{"compound": "antiferrodistortive SrTiO3", "system": "+3% uniaxial strain along [001]", "method": "rigid-ion Morse (force field)", "remark": "doubtful", "strain energy Es [meV/atom]": 5.217, "σ_uniaxial (tensile > 0) [GPa]": 4.491}
{"compound": "tetragonal CrB", "method": "MACE-MPA-0 (machine-learned potential)", "enthalpy of formation [eV atom⁻¹]": -0.54, "lab value": "CrB (Cmcm): formation enthalpy = -75.31 kJ/mol, or -0.3903 eV/atom (298 K)"}
{"compound": "Sc4AlGaN6", "space_group": "C2", "method": "PET-OMAD-S (machine-learned potential)", "lowest Γ-point phonon frequency excluding acoustic modes (imaginary reported as negative) [1/cm]": 148.4}
{"compound": "Cd6HgTe7", "space_group": "R3m", "method": "revTPSS", "remark": "doubtful: it includes the strain energy of another functional's geometry", "enthalpy of formation [eV atom⁻¹]": -0.32}
{"compound": "HfTi2GeO8", "space_group": "Pm", "method": "PBEsol", "calculated band gap [eV]": 3.21}
{"compound": "SrAl2Si2", "space_group": "P-3m1", "system": "-1% uniaxial strain along [0001]", "method": "CHGNet 0.3.0 (machine-learned potential)", "lowest Γ-point phonon frequency excluding acoustic modes (imaginary reported as negative) [1/cm]": 79.07}
{"compound": "Sc3InB", "space_group": "Pm-3m", "system": "on the lattice of Sc3InN", "method": "LDA", "DOS within ~0.2 eV of EF [states/eV per atom]": 0.939}
{"compound": "ordered Ge0.25Si0.75O2", "space_group": "C2/m", "system": "-1% biaxial strain in the (100) plane", "method": "PBEsol", "average volume per atom [A^3/atom]": 8.2}
{"compound": "Zr3Fe4Sb2", "space_group": "P-62m", "method": "MACE-MPA-0 (machine-learned potential)", "remark": "without LO-TO splitting", "maximum zone-center phonon frequency (no LO-TO splitting) [1/cm]": 203}
{"compound": "LiFeMnO4", "space_group": "Imma", "method": "r2SCAN", "DOS within ~0.4 eV of EF [states/eV per atom]": 0.187, "spin polarization near the Fermi level [%]": -11.38, "largest local spin magnetic moment μ_spin [Bohr magnetons]": 4.038}
{"compound": "ordered Zn0.5Hg0.5Te", "space_group": "R3m", "system": "+1% biaxial strain in the (0001) plane", "method": "PET-OMAD-S (machine-learned potential)", "remark": "without LO-TO splitting", "maximum zone-center phonon frequency (no LO-TO splitting) [1/cm]": 173}
{"compound": "PbBi2TiO6", "space_group": "R3", "method": "r2SCAN", "remark": "doubtful: it includes the strain energy of another functional's geometry", "enthalpy of formation [eV atom⁻¹]": -1.86}
{"compound": "NbMoRuCo", "space_group": "Pmmm", "method": "PBE", "average volume per atom [A^3/atom]": 14.4}
{"compound": "ordered Mg0.75Zn0.25Se", "space_group": "C2/m", "method": "MACE-MPA-0 (machine-learned potential)", "remark": "without LO-TO splitting", "maximum zone-center phonon frequency (no LO-TO splitting) [1/cm]": 283}
{"compound": "Cu2BiSb", "space_group": "P-6m2", "method": "BLYP", "enthalpy of formation [eV atom⁻¹]": 0.20}
{"compound": "GaB2As3", "space_group": "Imm2", "system": "+1% biaxial strain in the (001) plane", "method": "r2SCAN", "average volume per atom [A^3/atom]": 16.6}
{"compound": "CoZnTe2", "space_group": "P-4m2", "system": "+1.5% biaxial strain in the (001) plane", "method": "B3LYP", "magnetic moment per atom [μB/atom]": 0.00}
{"compound": "WReS4", "system": "sheet", "method": "PBE", "electron work function [eV]": 5.37}
{"compound": "BaC2", "space_group": "I4/mmm", "system": "on the lattice of SrC2", "method": "HSE06@PBE", "calculated band gap [eV]": 1.75}
{"compound": "Sr2H3I", "space_group": "P-3m1", "system": "+2% uniaxial strain along [1-100], other dimensions held", "method": "r2SCAN", "remark": "doubtful", "me* [m_0]": 0.56}
{"compound": "GaAlO3", "space_group": "R-3", "method": "PET-MAD-S 1.6 (machine-learned potential)", "average volume per atom [A^3/atom]": 9.1}
{"compound": "SrCu2B2O6", "space_group": "I4/mcm", "system": "+3% biaxial strain in the (100) plane, other dimensions held", "method": "RPBE+U", "remark": "not the ground state; doubtful", "largest local spin magnetic moment μ_spin [Bohr magnetons]": 0.719}
{"compound": "2H-SiC", "system": "started as wurtzite", "method": "non-SCC DFTB (tight binding)", "elastic Debye temperature θD [K]": 1146, "lab value": "SiC (3C, F-43m): Debye temperature = 1200 K (quoted as acoustic-phonon Debye temperature, approximate)"}
{"compound": "cubic CsPbF3", "space_group": "Pm-3m", "system": "+1% uniaxial strain along [111], other dimensions held", "method": "PBE+D3(BJ)", "strain energy Es [meV/atom]": 0.702, "σ_uniaxial (tensile > 0) [GPa]": 0.545}